Formula; Symmetry; Functional; Elastic shear modulus [GPa]; E-modulus [GPa]; Poisson's ratio (μ); D_calc [g/cc]; Incompressibility K [GPa]; Universal anisotropy
TiNb4Ir5; P4/mmm; r²SCAN; 108; 286; 0.32; 14.6; 269; 0.59
Pt9PdMn2; P4/mmm, no. 123; r²SCAN; 84.3; 226; 0.34; 18.2; 233; 0.33
orthorhombic TiY2O5; Pnma, no. 62; r²SCAN; 71.5; 185; 0.29; 4.74; 147; 0.22
Ti5Na4O12; C2/m, no. 12; r²SCAN; 57.3; 142; 0.24; 3.56; 85.0; 1.2